* monoclinic ZrSeS₂ (P2₁/m, no. 11), (001)-oriented surface: r2SCAN+rVV10 IP 5.61 eV
* Tl2SnTe3 (Pnma), (010) surface: r2SCAN+rVV10 IP 4.18 eV